Calculated properties

| Compound | Space group | Case | Functional | Remark | Change in relaxed work of separation per As atom (bulk-to-surface segregation energy, negative if embrittling) [eV] | Relative change in relaxed work of separation with respect to the pure crystal [%] |
|---|---|---|---|---|---|---|
| Ru | P6_3/mmc | cleavage fracture on a (0001) plane decorated with As_Ru substitutional defects, 3.95 As per nm² or 1 per 4 primitive cells of the plane, neutral cell, cut between atomic planes 2.13 Å apart | PBEsol on rescaled r²SCAN geometries | the same calculation in r2SCAN missed its lab check; may be of another magnetic state | -1.98 | -20.7 |